DFT results

HISS+SOC predicts that In2AsSb2P5 in I-4m2 has a calculated Eg of 0.0 eV.